PBEsol predicts that spinel cobalt gallate has a V/N of 10 A^3/atom.
PBE gives Li<sub>2</sub>Mn<sub>3</sub>VO<sub>8</sub> in C2/m a net magnetic moment μ of 0.4 μB/atom.
PET-OMAD-S (machine-learned potential) gives Cs2TaBiS6 in Fm-3m a formation energy from the elements of -0.7 eV atom⁻¹.
MACE-MPA-0 (machine-learned potential) predicts that gamma′-trinickel aluminide (+2.4% uniaxial strain parallel to [001]) has a strain energy E<sub>s</sub> of 2.018 meV/atom and an axial stress under uniaxial loading (tensile positive) of 2.651 GPa.
PBEsol predicts that Al<sub>2</sub>PAs in R3m has a D<sub>calc</sub> of 3.063 g/cm^3, an average nearest-neighbour interatomic distance of 2.398 Å, a unit-cell edge length a of 3.942 Å, a cell parameter along the c axis of 38.63 Å and a mean bond length between the Al site and its 4 nearest neighbours of 2.415 Å.
PBE gives Ga3Nb3N8 in Pm (remark: doubtful) a direction-averaged hole mass m<sub>h</sub> (harmonic mean) of 1.381 m_e.
PBE predicts that TiSi2O6 in C222 (at 12 GPa) has a unit-cell edge length a of 5.015 Å, a b-axis lattice constant of 8.925 Å, a cell parameter along the c axis of 5.785 Å, a D<sub>calc</sub> of 2.566 g/cm^3, an average nearest-neighbour interatomic distance of 1.616 Å and a mean bond length between the Ti site and its 4 nearest neighbours of 1.777 Å.
PBEsol gives Pb<sub>4</sub>Sb<sub>2</sub>O in I4/mmm a V/N of 28 A^3/atom.
SevenNet-0 (machine-learned potential) predicts that Ag<sub>11</sub>CuSn<sub>4</sub> in Pm has an arithmetic mean of the Voigt and Reuss shear moduli of 11.01 GPa and a Hill Young's modulus E<sub>H</sub> of 31.48 GPa.
PBEsol gives NbOS in Cmmm a DOS within ~0.2 eV of E<sub>F</sub> of 0.509 states/eV per atom.
LDA predicts that NbTaSi<sub>2</sub> in Cmmm has an average Fermi velocity of 7.303 10⁵ m/s.
SevenNet-0 (machine-learned potential) gives Li<sub>2</sub>TaPO<sub>6</sub> in R3 a bulk elastic modulus of 174 GPa.
PBE gives SnGe<sub>3</sub> in P-4m2 (ordered P-4m2 structure) a DOS within ~0.4 eV of E<sub>F</sub> of 0.086 states/eV per atom.
PBEsol predicts that MoMnO<sub>4</sub> in Cmmm has a DOS within ~0.2 eV of E<sub>F</sub> of 0.525 states/eV per atom, a near-E<sub>F</sub> spin polarization of -39.00 % and a largest on-site spin moment of 2.355 Bohr magnetons.
PET-OMat-S (machine-learned potential) predicts that In<sub>3</sub>GaP<sub>4</sub> in Cm has a formation energy from the elements of -0.3 eV atom⁻¹.
PBEsol predicts that MgZn<sub>3</sub>O<sub>4</sub> in Pm has a V/N of 12 A^3/atom.